When a free-standing (110) film of 10 cation layers cut from rock salt (Fm-3m) GaN (2×2 cell, with 5 H2O taken up on each face per 50 Å² cell) is calculated with r²SCAN+rVV10 (remark: not checked against measurements), the mean bond length of NH bound to 3 cations (at the surface) is 1.94 Å, the mean Bader charge of NH bound to 3 cations (at the surface) is -1.09 e, the mean bond length of NH2 bound to 1 cation (at the surface) is 1.90 Å, the mean Bader charge of NH2 bound to 1 cation (at the surface) is -0.59 e, the mean bond length of NH2 bound to 2 cations (at the surface) is 1.98 Å and the mean Bader charge of NH2 bound to 2 cations (at the surface) is -0.53 e.